Relaxed structures from a DFT study of interstitial O near the interface of amorphous HfO2 on amorphous InGaZnO4

They can include metastable forms and reference structures, such as a clean host or a free molecule. Learned potentials proposed many of the starting structures, and made any amorphous part.

A periodic cell (Ga20Hf40In20O161Zn20, charge +2), relaxed in r2SCAN:
261
Lattice="11 0 0 0 11 0 0 0 26.3517" pbc="T T T"
O 6.032 8.431 0.045
O 7.861 1.073 0.067
In 1.709 9.354 0.204
O 4.385 5.74 0.421
O 5.175 0.132 0.465
Ga 0.825 4.315 0.717
O 3.422 8.297 0.651
O 10.378 5.632 0.771
In 9.636 1.996 0.862
Zn 5.128 2.055 0.988
O 0.182 7.979 1.088
O 7.556 9.767 1.506
O 7.181 5.597 1.572
Zn 6.994 7.662 1.569
In 4.801 9.623 1.811
O 0.759 10.301 1.828
O 1.851 5.374 1.929
In 9.697 9.576 1.854
Zn 7.244 0.636 1.999
In 1.847 1.066 1.959
O 0.613 2.858 2.03
O 8.929 3.697 2.092
Ga 9.013 5.627 2.095
O 3.596 2.184 2.233
In 3.635 6.665 2.203
O 8.778 7.527 2.316
Ga 0.658 6.769 2.42
O 6.462 2.44 2.45
O 9.255 0.677 2.553
Zn 6.179 4.342 2.649
O 5.365 7.82 2.761
Zn 2.995 3.87 2.861
O 3.2 10.461 2.872
O 1.961 7.831 3.115
O 4.564 4.965 3.403
O 5.869 10.932 3.4
O 9.089 3.37 3.501
O 10.42 5.852 3.508
Ga 1.576 9.618 3.588
Zn 4.203 0.961 3.76
In 0.167 3.825 3.948
O 10.335 9.278 3.93
O 1.191 0.572 4.08
Zn 7.573 2.294 4.084
O 7.631 5.976 4.513
In 9.113 7.594 4.522
In 10.145 0.415 4.578
O 2.091 4.103 4.564
In 5.787 7.212 4.728
O 3.676 6.856 4.909
Ga 6.784 10.378 4.871
O 7.292 8.668 4.985
O 8.108 0.72 5.242
O 6.491 3.274 5.327
O 10.545 2.477 5.368
O 3.638 1.658 5.454
O 2.019 9.412 5.455
In 3.736 4.853 5.56
Ga 7.216 4.846 5.914
In 1.917 0.59 6.121
Ga 2.985 8.004 6.125
Zn 5.194 2.15 6.33
O 5.631 5.714 6.338
O 5.944 0.073 6.379
O 9.929 7.451 6.453
O 10.89 10.702 6.489
O 4.725 8.484 6.736
Zn 0.373 8.767 6.75
Ga 7.664 0.963 7.131
Ga 10.65 3.007 7.091
O 8.318 4.878 7.401
O 1.819 7.391 7.393
O 0.074 4.735 7.509
Ga 4.825 10.136 7.519
O 3.332 4.46 7.581
Ga 9.755 6.068 7.609
O 3.098 10.726 7.745
O 0.958 1.823 7.758
O 9.116 2.154 7.788
Zn 5.519 7.012 7.776
O 6.372 2.171 7.851
Zn 1.77 5.575 8.087
O 8.402 10.566 8.075
In 10.351 0.337 8.448
O 7.184 7.251 8.713
O 0.568 9.51 8.839
In 7.776 3.459 8.95
O 5.706 10.38 9.111
Zn 2.037 2.195 9.242
Ga 4.196 4.505 9.292
O 4.507 6.415 9.305
O 10.216 6.676 9.346
In 7.558 9.16 9.296
Ga 2.336 9.975 9.28
Zn 5.508 1.384 9.522
O 3.93 2.644 9.601
O 6.09 4.448 10.033
O 3.616 8.867 9.986
O 2.392 5.368 10.118
Ga 10.877 8.317 10.085
O 7.178 1.942 10.34
O 2.179 0.41 10.371
O 10.096 0.921 10.408
O 8.989 3.96 10.616
In 6.33 6.556 10.575
Ga 3.133 7.114 10.552
O 9.259 9.04 10.624
Ga 9.614 5.683 10.798
O 1.352 2.722 11.004
Ga 4.913 9.823 11.018
O 1.379 7.889 11.082
O 6.458 8.728 11.124
O 5.058 0.652 11.331
In 8.347 0.633 11.398
Zn 0.636 0.584 11.577
In 3.384 1.831 11.636
O 8.176 6.434 11.65
Zn 6.791 3.343 11.741
Ga 1.7 4.398 11.654
O 10.992 5.201 11.91
O 4.537 6.769 11.926
O 3.5 3.92 12.149
In 9.877 3.222 12.464
In 8.596 8.442 12.584
O 0.234 9.921 12.566
O 4.269 9.487 12.757
O 7.946 2.16 12.911
Ga 4.459 5.224 12.907
Ga 1.042 8.312 12.967
O 8.037 10.482 13.041
O 10.773 1.531 13.199
O 6.193 4.542 13.154
O 2.659 0.989 13.37
O 2.008 6.677 13.445
O 10.382 7.465 13.373
Zn 5.513 8.236 13.379
O 1.167 3.903 13.591
Zn 7.762 5.798 13.731
O 7.196 7.631 13.862
O 9.379 4.595 13.994
Zn 10.278 10.699 13.982
Hf 0.217 5.709 14.136
Zn 3.276 10.29 14.168
Hf 1.422 2.11 14.469
Hf 7.418 0.964 14.625
O 4.249 5.493 14.734
O 1.855 8.852 14.715
O 5.648 2.251 15.049
O 4.715 8.21 15.22
Hf 2.986 7.115 15.256
Hf 5.679 4.225 15.393
O 8.963 10.872 15.397
O 0.67 0.31 15.514
O 8.421 2.356 15.72
O 7.339 5.22 15.695
O 6.078 10.832 15.711
O 2.875 2.606 15.838
O 1.641 5.643 15.824
O 0.083 2.793 15.92
O 10.189 6.016 15.91
O 3.362 10.701 16.069
Hf 9.189 4.26 16.194
Hf 4.511 1.259 16.504
Hf 9.997 1.158 16.569
Hf 5.824 9.034 16.714
Hf 1.303 9.733 16.705
O 7.505 8.061 16.898
O 2.398 7.858 17.112
O 10.8 8.266 17.108
O 5.376 4.268 17.322
Hf 0.593 6.418 17.432
Hf 1.767 3.361 17.464
O 10.885 4.34 17.637
O 5.058 7.4 17.829
O 10.479 10.606 17.821
O 5.841 1.465 18.021
O 8.303 4.617 17.96
Hf 6.759 6.101 18.098
Hf 9.035 8.769 18.107
O 9.328 1.997 18.283
O 3.467 2.276 18.25
O 2.243 10.265 18.342
O 2.115 5.147 18.537
O 5.116 9.904 18.491
O 7.963 10.419 18.546
O 1.023 1.989 18.647
Hf 3.537 8.505 18.976
Hf 5.213 3.223 19.133
O 8.112 7.186 19.156
Hf 9.832 3.794 19.294
O 10.589 6.122 19.297
Hf 9.659 0.442 19.623
Hf 6.306 0.246 19.721
Hf 2.549 0.852 19.663
O 5.837 5.307 19.662
O 1.662 7.772 19.656
O 9.966 8.895 19.957
O 6.838 2.519 20.148
O 4.557 1.278 20.355
Hf 1.388 5.763 20.352
O 8.637 4.802 20.526
O 0.499 0.168 20.592
O 4.27 7.601 20.616
O 2.995 9.929 20.589
O 9.686 2.219 20.735
O 0.427 4.038 20.715
O 4.15 3.841 20.759
O 8.096 0.189 20.904
Hf 9.26 6.725 20.869
Hf 0.793 9.121 20.997
O 2.265 1.995 21.37
O 5.972 9.928 21.411
Hf 4.676 5.727 21.542
Hf 7.549 3.548 21.708
O 0.163 7.029 21.722
O 7.885 7.833 21.829
Hf 0.371 2.24 21.854
O 2.559 5.943 21.959
Hf 4.169 9.239 22.221
Hf 4.12 2.344 22.287
O 6.504 5.209 22.262
Hf 7.89 9.788 22.356
O 10.042 9.551 22.539
O 2.071 8.699 22.57
O 4.029 0.24 22.816
O 8.937 5.643 22.843
O 6.165 2.449 22.875
O 5.067 7.398 23.062
O 8.759 2.86 23.193
O 4.141 4.293 23.182
O 0.603 0.813 23.43
Hf 1.53 6.966 23.408
O 0.434 3.402 23.5
Hf 7.232 6.745 23.521
O 8.497 0.136 24.001
O 7.222 8.794 24.07
O 3.259 2.141 24.273
Hf 9.708 4.41 24.289
Hf 10.392 10.415 24.326
Hf 7.326 2.009 24.527
O 0.074 6.037 24.526
O 3.935 9.285 24.484
O 6.101 0.34 24.56
O 2.928 6.334 24.696
Hf 4.109 0.259 24.848
O 5.834 5.856 24.835
O 0.605 8.653 24.847
Hf 1.214 2.06 24.978
Hf 3.965 4.354 25.147
O 8.447 6.447 25.228
Hf 4.542 7.444 25.283
O 8.169 3.683 25.463
Hf 7.255 10.036 25.732
O 5.529 3.115 25.768
Hf 10.156 7.307 25.794
O 10.828 0.759 25.897
O 10.715 3.305 25.895
O 9.282 9.286 25.89
O 2.238 3.672 26.025
O 2.392 0.417 26.108
Zn 6.839 4.888 26.165

A periodic cell (Ga20Hf40In20O161Zn20, charge -1, net moment 1 μB), relaxed in r2SCAN:
261
Lattice="11 0 0 0 11 0 0 0 26.3517" pbc="T T T"
O 7.84 0.902 0.065
O 6.002 8.362 0.106
In 1.73 9.317 0.231
O 4.306 5.713 0.431
O 5.135 0.056 0.467
O 3.415 8.243 0.699
Ga 0.969 4.263 0.82
In 9.477 2.112 0.882
Zn 5.245 1.982 1.033
O 10.59 5.598 1.039
O 0.249 7.995 1.111
Zn 6.974 7.436 1.583
O 7.593 9.686 1.553
O 7.154 5.345 1.735
In 4.854 9.525 1.831
In 9.699 9.581 1.841
O 0.761 10.299 1.849
In 1.918 1.014 1.966
Zn 7.267 0.527 2.079
O 0.842 2.82 2.087
O 1.923 5.296 2.106
Ga 8.996 5.463 2.235
O 8.83 7.388 2.179
O 3.701 2.105 2.257
O 6.686 2.379 2.341
In 3.645 6.558 2.279
Ga 0.647 6.708 2.442
O 9.273 0.791 2.613
O 9.267 3.625 2.636
O 5.375 7.707 2.792
O 3.214 10.386 2.863
Zn 2.97 3.695 3.018
Zn 6.202 4.142 2.986
O 1.955 7.781 3.146
O 5.857 10.817 3.41
O 4.52 4.843 3.514
Ga 1.605 9.568 3.585
O 10.452 5.926 3.685
Zn 4.242 0.863 3.762
In 0.128 3.861 3.84
Zn 8.175 2.433 3.855
O 10.33 9.278 3.903
O 1.237 0.587 4.108
O 7.684 5.996 4.524
In 9.16 7.583 4.507
In 10.205 0.364 4.596
O 2.001 3.952 4.702
In 5.814 7.195 4.777
Ga 6.863 10.374 4.859
O 6.781 3.289 5.008
O 3.69 6.818 4.962
O 7.335 8.65 4.976
O 8.179 0.699 5.21
O 10.197 2.626 5.206
O 3.751 1.69 5.414
O 2.049 9.408 5.454
In 3.675 4.808 5.603
Ga 7.289 4.821 5.889
In 2.018 0.62 6.107
Zn 5.43 2.181 6.071
Ga 3.01 8.004 6.147
O 6 0.09 6.341
O 5.669 5.615 6.343
O 9.942 7.534 6.477
O 10.962 10.755 6.507
O 4.777 8.477 6.716
Zn 0.406 8.812 6.785
Ga 10.653 3.063 6.948
Ga 7.753 1.001 7.08
O 0.095 4.776 7.437
O 8.359 4.913 7.391
O 1.849 7.444 7.444
Ga 4.887 10.151 7.479
O 1.007 1.93 7.633
O 3.296 4.501 7.628
Ga 9.788 6.114 7.585
O 6.477 2.274 7.695
Zn 5.578 6.978 7.748
O 3.149 10.726 7.715
O 9.202 2.186 7.771
Zn 1.754 5.618 8.117
O 8.47 10.611 8.06
In 10.404 0.416 8.462
O 7.223 7.29 8.702
O 0.602 9.56 8.848
In 7.817 3.492 8.922
O 5.748 10.424 9.064
Zn 2.049 2.288 9.177
Ga 4.219 4.542 9.296
O 4.534 6.453 9.284
O 10.292 6.687 9.331
In 7.585 9.215 9.274
Ga 2.385 10.006 9.263
Zn 5.521 1.41 9.432
O 3.955 2.677 9.571
O 6.109 4.489 10.047
O 3.659 8.91 9.991
O 2.417 5.409 10.147
Ga 10.916 8.345 10.077
O 2.183 0.471 10.312
O 7.188 1.989 10.274
O 10.085 0.957 10.438
Ga 3.169 7.158 10.549
O 9.053 3.981 10.58
In 6.361 6.608 10.562
O 9.296 9.044 10.627
Ga 9.66 5.703 10.775
O 1.368 2.757 10.972
O 1.41 7.926 11.089
O 6.504 8.789 11.114
Ga 4.935 9.87 11.076
In 8.274 0.624 11.348
O 5.118 0.69 11.331
Zn 0.653 0.644 11.559
In 3.425 1.833 11.585
O 8.214 6.437 11.627
Zn 6.75 3.338 11.703
Ga 1.726 4.415 11.661
O 0.011 5.223 11.929
O 4.566 6.764 11.904
O 3.533 3.917 12.147
In 9.849 3.23 12.438
In 8.594 8.45 12.566
O 0.322 9.995 12.592
O 4.214 9.435 12.745
O 7.929 2.171 12.89
Ga 4.49 5.231 12.886
Ga 1.073 8.361 12.968
O 8.158 10.521 13.079
O 10.809 1.598 13.229
O 6.216 4.536 13.172
O 2.709 1.046 13.368
O 10.411 7.51 13.386
Zn 5.5 8.222 13.388
O 2.015 6.723 13.459
O 1.234 3.959 13.598
Zn 7.791 5.799 13.703
O 7.199 7.609 13.81
Zn 10.255 10.758 13.939
O 9.393 4.61 14.008
Hf 0.228 5.736 14.129
Zn 3.332 10.338 14.157
Hf 1.469 2.16 14.459
Hf 7.473 1.011 14.642
O 4.26 5.524 14.717
O 1.881 8.894 14.747
O 5.694 2.298 15.072
O 4.7 8.24 15.236
Hf 2.998 7.145 15.251
Hf 5.693 4.266 15.379
O 9.022 10.938 15.442
O 0.728 0.371 15.546
O 8.477 2.408 15.732
O 7.339 5.273 15.74
O 6.115 10.907 15.711
O 1.651 5.665 15.83
O 2.913 2.652 15.864
O 0.144 2.857 15.924
O 10.203 6.042 15.927
O 3.448 10.739 16.08
Hf 9.196 4.309 16.237
Hf 4.551 1.33 16.538
Hf 10.068 1.227 16.6
O 7.543 8.343 16.694
Hf 5.778 9.117 16.683
Hf 1.336 9.768 16.683
O 2.425 7.867 17.13
O 10.839 8.314 17.057
O 5.385 4.258 17.318
Hf 0.619 6.455 17.426
Hf 1.767 3.374 17.485
O 10.86 4.326 17.693
O 5.109 7.43 17.823
O 10.469 10.635 17.83
Hf 9.022 8.894 17.936
O 8.282 4.623 18.011
O 5.878 1.49 18.072
Hf 6.644 6.069 18.072
O 9.328 2.024 18.313
O 3.484 2.289 18.285
O 2.265 10.271 18.34
O 5.103 9.915 18.528
O 1.044 1.925 18.579
O 2.098 5.179 18.556
O 7.963 10.489 18.559
O 8.072 7.282 18.952
Hf 3.516 8.515 18.986
Hf 5.261 3.235 19.194
O 10.579 6.154 19.229
Hf 9.751 3.834 19.35
Hf 9.615 0.472 19.645
O 5.745 5.341 19.62
Hf 6.274 0.192 19.738
Hf 2.559 0.864 19.659
O 1.623 7.8 19.659
O 9.925 8.902 19.899
O 6.907 2.74 20.231
O 4.611 1.298 20.394
Hf 1.309 5.776 20.368
O 0.474 0.176 20.59
Hf 9.235 6.948 20.616
O 4.201 7.588 20.619
O 2.976 9.941 20.605
O 0.429 4.016 20.7
O 8.71 4.958 20.668
O 9.688 2.232 20.771
O 4.097 3.824 20.765
O 8.053 0.189 20.933
Hf 0.768 9.142 21.017
O 2.268 1.968 21.382
O 5.953 9.859 21.407
Hf 4.527 5.708 21.53
O 0.059 7.025 21.699
O 7.906 7.779 21.848
Hf 0.376 2.213 21.891
Hf 7.591 3.684 21.891
O 2.448 5.933 21.988
O 6.347 5.256 22.152
Hf 4.139 2.332 22.326
Hf 4.127 9.223 22.257
Hf 7.874 9.759 22.38
O 10.048 9.546 22.52
O 2.02 8.676 22.568
O 4.039 0.205 22.833
O 6.179 2.486 22.936
O 4.967 7.358 23.077
O 4.08 4.275 23.2
O 8.51 5.291 23.238
O 8.797 2.719 23.285
O 0.624 0.773 23.447
Hf 7.018 6.729 23.456
Hf 1.43 6.963 23.465
O 0.445 3.356 23.552
O 8.498 0.05 23.994
O 7.094 8.803 24.03
O 3.275 2.088 24.292
Hf 9.696 4.239 24.431
Hf 10.397 10.375 24.363
O 10.942 6.022 24.537
O 3.876 9.242 24.524
O 6.096 0.251 24.56
Hf 7.354 1.856 24.555
O 2.854 6.332 24.698
Hf 4.109 0.209 24.88
O 5.857 5.789 24.908
O 0.597 8.59 24.874
Hf 1.215 2.016 25.031
Hf 3.993 4.316 25.179
O 8.239 7.042 25.189
Hf 4.497 7.376 25.369
O 8.262 3.35 25.711
O 5.537 3.061 25.785
O 8.634 5.771 25.807
Hf 7.252 9.941 25.794
O 10.751 0.786 25.878
O 9.329 9.294 25.931
O 10.796 3.306 26.024
O 2.294 3.622 26.044
Hf 10.152 7.235 25.956
O 2.357 0.384 26.112
Zn 6.797 4.656 26.296

A periodic cell (Ga20Hf40In20O161Zn20, charge -2), relaxed in r2SCAN:
261
Lattice="11 0 0 0 11 0 0 0 26.3517" pbc="T T T"
O 5.93 8.382 0.003
O 7.862 0.797 0.104
In 1.602 9.158 0.187
O 4.238 5.685 0.356
O 4.773 0.168 0.575
O 3.359 8.204 0.665
In 9.546 2.074 0.944
Ga 1.103 4.107 0.983
O 0.115 7.702 0.957
Zn 5.155 2.024 1.05
O 7.58 9.507 1.435
O 6.988 5.374 1.616
Zn 6.972 7.48 1.605
O 10.764 5.173 1.763
Ga 8.888 5.35 1.753
In 4.801 9.5 1.768
O 0.739 10.151 1.83
In 1.929 0.899 1.926
In 9.677 9.431 1.868
Zn 7.238 0.434 1.982
O 0.685 2.596 2.092
O 2.103 5.145 2.216
In 3.631 6.525 2.212
O 3.625 2.093 2.325
O 8.803 7.212 2.352
O 6.512 2.282 2.46
O 9.197 0.689 2.612
O 9.033 3.582 2.622
Ga 0.586 6.653 2.565
O 5.319 7.679 2.755
Zn 6.2 4.138 2.897
O 3.209 10.33 2.913
O 1.955 7.768 3.018
Zn 3.015 3.643 3.194
O 5.894 10.721 3.364
O 4.598 4.849 3.644
Ga 1.589 9.511 3.584
Zn 4.3 0.823 3.723
In 10.991 3.989 3.759
Zn 8.054 2.379 3.854
O 10.265 9.215 3.929
O 1.204 0.486 4.082
O 10.759 6.091 4.176
In 10.168 0.336 4.537
In 9.12 7.422 4.532
O 7.575 5.87 4.618
In 5.742 7.023 4.713
O 1.906 3.854 4.783
Ga 6.845 10.262 4.852
O 3.617 6.797 5.015
O 7.243 8.52 4.972
O 10.178 2.642 5.144
O 8.157 0.6 5.219
O 6.797 3.133 5.193
O 3.744 1.606 5.405
O 1.962 9.337 5.468
In 3.538 4.806 5.668
Ga 7.185 4.728 5.988
In 1.972 0.596 6.061
Zn 5.398 2.091 6.109
Ga 2.945 7.979 6.206
O 5.982 0.024 6.332
O 5.553 5.513 6.441
O 10.917 10.772 6.484
O 9.775 7.586 6.59
Zn 0.305 8.798 6.731
O 4.69 8.459 6.774
Ga 10.645 3.079 6.868
Ga 7.736 0.976 7.05
O 0 4.767 7.519
O 8.267 4.91 7.487
O 1.76 7.439 7.491
Ga 4.83 10.141 7.478
O 0.983 1.945 7.598
Ga 9.7 6.118 7.626
O 9.184 2.194 7.724
O 3.164 4.476 7.696
Zn 5.551 6.981 7.73
O 3.095 10.733 7.697
O 6.454 2.191 7.775
O 8.445 10.64 8.112
Zn 1.651 5.637 8.198
In 10.391 0.451 8.432
O 7.179 7.324 8.703
O 0.53 9.59 8.831
In 7.846 3.424 8.971
Zn 2.045 2.39 9.106
O 5.706 10.401 9.057
Ga 2.309 10.032 9.248
Ga 4.253 4.55 9.262
O 4.503 6.438 9.286
In 7.55 9.238 9.293
O 10.212 6.709 9.382
Zn 5.565 1.405 9.457
O 3.969 2.705 9.535
O 3.599 8.916 9.927
O 6.124 4.489 10.034
Ga 10.836 8.389 10.063
O 2.313 5.517 10.189
O 2.144 0.52 10.274
O 10.105 1.008 10.409
O 7.224 1.956 10.381
In 6.347 6.619 10.544
Ga 3.12 7.2 10.548
O 8.944 4.006 10.717
O 9.243 9.121 10.675
Ga 9.583 5.731 10.831
O 1.391 2.849 10.924
Ga 4.881 9.895 10.996
O 1.338 8.048 11.079
O 6.452 8.822 11.119
O 5.064 0.701 11.274
In 8.401 0.659 11.463
In 3.416 1.898 11.502
Zn 0.656 0.752 11.554
Zn 6.875 3.386 11.749
Ga 1.687 4.5 11.685
O 8.164 6.521 11.653
O 4.56 6.793 11.876
O 10.935 5.271 11.989
O 3.508 3.966 12.134
In 9.875 3.37 12.626
O 4.123 9.438 12.646
O 0.257 10.127 12.621
In 8.605 8.514 12.656
Ga 4.52 5.248 12.849
O 8.09 2.217 12.984
Ga 1.03 8.484 12.951
O 6.199 4.516 13.202
Zn 5.486 8.271 13.242
O 8.17 10.573 13.184
O 0.003 1.768 13.264
O 2.888 1.158 13.356
O 1.95 6.836 13.396
O 10.393 7.617 13.488
O 1.264 4.122 13.624
Zn 7.641 5.836 13.824
O 7.149 7.663 13.818
O 9.333 4.796 14.131
Zn 3.42 10.426 14.101
Zn 10.511 10.942 14.145
Hf 0.202 5.852 14.239
Hf 1.694 2.323 14.433
O 4.22 5.633 14.639
O 1.903 9.056 14.668
Hf 7.743 1.079 14.78
Hf 3.018 7.302 15.11
O 4.745 8.358 15.126
O 6.026 2.346 15.229
Hf 5.396 4.211 15.495
O 9.281 0.127 15.611
O 0.895 0.601 15.556
O 6.299 10.928 15.734
O 8.858 2.559 15.762
O 3.445 2.879 15.781
O 1.689 5.9 15.787
O 7.072 5.31 15.87
O 3.521 10.868 16.001
O 0.796 3.046 16.063
O 10.283 6.001 16.16
Hf 8.993 4.471 16.388
O 7.683 8.339 16.491
Hf 4.818 1.264 16.584
Hf 5.907 9.092 16.556
Hf 1.429 9.944 16.634
Hf 10.409 1.594 16.929
O 10.976 8.434 16.871
O 2.566 7.994 17.032
O 5.196 4.282 17.439
Hf 2.167 3.322 17.497
Hf 0.833 6.708 17.456
Hf 9.113 8.887 17.747
O 10.308 3.692 17.756
O 5.165 7.511 17.764
O 10.632 10.69 17.816
O 6.148 1.566 18.12
Hf 6.572 6.069 18.079
O 7.982 4.528 18.161
O 3.667 2.124 18.276
O 5.108 10.024 18.28
O 2.376 10.251 18.313
O 1.194 1.846 18.404
O 9.121 1.658 18.512
O 2.031 5.107 18.474
O 7.977 10.278 18.519
O 8.097 7.281 18.811
Hf 3.612 8.534 18.926
O 10.599 6.172 19.025
Hf 5.495 3.216 19.279
Hf 9.331 3.499 19.499
O 1.676 7.734 19.452
Hf 6.338 0.05 19.619
Hf 9.703 0.182 19.741
Hf 2.665 0.783 19.662
O 5.715 5.387 19.655
O 10.005 8.92 19.776
O 7.259 3.018 20.291
Hf 1.17 5.622 20.289
O 4.846 1.305 20.407
O 0.693 0.081 20.495
Hf 9.248 6.945 20.465
O 3.137 9.906 20.549
O 0.316 3.89 20.589
O 4.21 7.53 20.554
O 4.235 3.739 20.77
O 7.994 0.136 20.882
O 9.804 1.929 20.89
O 8.865 5.004 20.884
Hf 0.902 9.063 20.899
O 5.959 9.691 21.121
O 2.376 1.954 21.329
Hf 4.485 5.686 21.499
O 0.09 7.04 21.528
O 8.024 7.748 21.832
Hf 0.482 2.198 21.891
O 2.378 5.799 21.869
O 6.336 5.385 22.143
Hf 7.593 3.846 22.155
Hf 4.229 2.268 22.347
Hf 4.289 9.175 22.277
Hf 7.834 9.721 22.29
O 2.115 8.594 22.437
O 10.07 9.672 22.366
O 4.194 0.158 22.832
O 6.229 2.489 22.992
O 4.779 7.226 23.066
O 4.094 4.23 23.201
O 0.724 0.756 23.4
O 8.806 2.76 23.433
Hf 1.458 6.917 23.356
Hf 6.922 6.882 23.451
O 0.455 3.356 23.552
O 8.313 5.303 23.567
O 6.434 9.019 23.594
O 8.421 10.9 23.971
O 3.285 2.027 24.276
O 10.861 6.083 24.314
Hf 10.435 10.421 24.255
O 3.747 9.203 24.527
Hf 9.713 4.279 24.596
Hf 7.357 1.808 24.683
O 2.773 6.245 24.66
O 8.242 7.906 24.75
O 0.593 8.635 24.686
O 6.059 0.248 24.788
Hf 4.049 0.15 24.927
O 5.899 5.894 24.926
Hf 1.206 2.04 25.022
Hf 3.972 4.268 25.182
Hf 4.406 7.356 25.341
Hf 9.975 7.383 25.611
Hf 7.377 9.739 25.617
O 10.618 0.949 25.703
O 5.546 3.075 25.791
O 8.248 3.299 25.846
O 9.544 9.501 26.025
O 2.188 0.3 26.056
O 10.882 3.41 26.07
O 2.381 3.471 26.138
Zn 6.843 4.701 26.153
O 9.073 5.692 26.207
